Task: estimate the r²SCAN+rVV10 result for trigonal In36RuTe18Se17 (space group P3m1).
Answer: volume 31.5 Å³/atom

Q: What does r²SCAN, initial state alone give for Ag5Au2Al (space group Pbam) (element: Au)?
A: The mean initial-state estimate of the Au 4f7/2 binding energy is 84.44 eV and the range of the initial-state estimates of Au 4f7/2 over the sites is 0.00 eV.

Task: estimate the r2SCAN result for a (100) slab of cubic Sr6Al7O16 (space group I-43d).
Answer: adsorption energy of whole CH4 in r2SCAN -0.28 eV

Task: estimate the r2SCAN result for wallisite TlPbCuAs2S5.
Answer: volume 24.2 Å³/atom

Q: What does r²SCAN+D4 give for LaCCl (space group C2/m)?
A: The formation energy is -1.54 eV/atom.

Task: estimate the r2SCAN result for triclinic PbAuO2 (space group P-1).
Answer: holes' distance to the next band at their edge 0.98 eV

Task: estimate the r2SCAN result for rhombohedral Nb3O (space group R-3c).
Answer: formation energy -0.97 eV/atom

Q: What does r2SCAN give for the (100) surface of HfZnAl (space group Cmmm)?
A: The work function is 4.10 eV.

Q: What does r2SCAN give for orthorhombic Nb5Ru (space group Cmmm)?
A: The shear modulus is 61 GPa and the Young's modulus is 166 GPa.

Q: What does r2SCAN give for spinel cadmium indium selenide (space group Fd-3m)?
A: The magnetic moment is 0.00 μB/atom.

Q: What does r²SCAN+rVV10 give for cubic La3HfO (space group Pm-3m)?
A: The volume is 25.8 Å³/atom.

Q: What does r2SCAN give for triclinic CoSi15(CN2)8N16 (space group P1)?
A: The volume is 13.1 Å³/atom.

Task: estimate the HSE06, as a correction to r²SCAN+rVV10 result for the (010) surface of LiAlTeSe (space group Cc) (atoms: as cut).
Answer: ionisation energy by HSE06 5.79 eV and electron affinity by HSE06 2.62 eV

Q: What does r2SCAN give for the (302) surface of SrMgO2 (space group Pnma)?
A: The surface energy is 1.16 J/m2.

Task: estimate the a hydrogen-like model (on r²SCAN+rVV10's band mass) result for Ag_i in tetragonal ordered Hg0.5Cd0.5Se (space group P-4m2) (remark: a hydrogen-like estimate).
Answer: defect's donor level, below the conduction-band bottom 0.00 eV and defect's deepest level, from the nearer band edge 0.00 eV

Q: What does r2SCAN give for a (0001) slab of dolomite-type barium titanium borate (space group R-3)?
A: The surface energy is 0.70 J/m2.

Task: estimate the r2SCAN result for cubic LiMgRhGa (space group F-43m).
Answer: magnetic moment 0.00 μB/atom

Task: estimate the r²SCAN+rVV10 result for PbAs2O6 (space group P-31m).
Answer: electrons' distance to the next band at their edge 2.24 eV, holes' least distance to the next band, among the states near their edge 1.42 eV, hole mass in the lightest direction 0.39 mₑ, hole mass in the heaviest direction 0.95 mₑ, distance from the holes' edge to the other spin's 0.00 eV and holes' distance to the next band at their edge 1.63 eV

Task: estimate the QSGW with the vertex result for rhombohedral barium phosphate (Ba3(PO4)2) (space group R-3m).
Answer: band gap by QSGW with the vertex 9.36 eV and least direct gap by QSGW with the vertex 9.39 eV

In the lab, Cd2SnO4 (phase not stated) shows an electron mass of 0.34 m_e (film, 298 K, degenerate n-type, sputtered, method of four coefficients).
Task: estimate the a calculation of effective masses (r²SCAN on HSE06's structure, without spin-orbit coupling) result for Cd2SnO4 (space group Pbam).
Answer: density-of-states mass of the electrons 0.18 mₑ, density-of-states mass of the holes 8.16 mₑ, mean hole mass 2.96 mₑ, electrons' least distance to the next band, among the states near their edge 2.93 eV, electron mass in the lightest direction 0.18 mₑ and electron mass in the heaviest direction 0.20 mₑ

Task: estimate the r²SCAN+rVV10 result for orthorhombic SrLaGa3 (space group Cmcm).
Answer: magnetic moment 0.00 μB/atom

Task: estimate the a hydrogen-like model (on r²SCAN+rVV10's band mass) result for Na_i in monoclinic AgZnInSe3 (space group Cm) (remark: a hydrogen-like estimate).
Answer: defect's donor level, below the conduction-band bottom 0.01 eV and defect's deepest level, from the nearer band edge 0.01 eV

Task: estimate the r2SCAN result for rhombohedral InAsF6 (space group R-3).
Answer: density 4.16 g/cm³, energy above competing phases 285 meV/atom and cohesive energy 3.54 eV/atom

Q: What does r2SCAN give for monoclinic potassium neodymium tungstate (KNdW2O8) (space group C2/m)?
A: The density is 6.73 g/cm³ and the energy above competing phases is -34 meV/atom.

Q: What does r²SCAN+rVV10 give for monoclinic GeSiTe3 (space group P2_1/c)?
A: The bulk modulus is 17 GPa.

Task: estimate the r²SCAN+rVV10 result for V_Te^0 in monoclinic Hg3In2Te6 (space group C2) (in the tellurium-rich limit).
Answer: formation energy 1.31 eV

Task: estimate the HSE06 (on a learned potential's structures, which DFT didn't relax again where its forces were small, with any size correction from that potential's own relaxations, and in HSE06's lattice) result for Ca2MgSi2O7 (space group P-421m) (remark: here with no correction for the supercell's size).
Answer: migration barrier for interstitial Cu along the easiest path, by HSE06 0.985 eV

Q: What does r2SCAN give for a (210) slab of antiperovskite Mn3SnN (space group Pm-3m)?
A: The surface energy is 1.10 J/m2.

Q: What does HSE06 give for ZrSnO4 (space group P2/c)?
A: The calculated least direct gap is 5.41 eV and the calculated band gap with spin-orbit coupling is 5.25 eV.

Task: estimate the r2SCAN result for orthorhombic NbRe (space group Cmmm).
Answer: shear modulus 127 GPa and Young's modulus 330 GPa

Q: What does PBE0 give for monoclinic Mg2CdSe3 (space group Cc)?
A: The formation energy is -1.21 eV/atom.

Q: What does G0W0@r²SCAN (with r²SCAN's spin-orbit coupling added) give for monoclinic BiMgS2Br (space group C2/m)?
A: The calculated least direct gap by G0W0 with spin-orbit coupling is 3.01 eV and the calculated excess of the least direct gap over the band gap by G0W0 with spin-orbit coupling is 0.04 eV.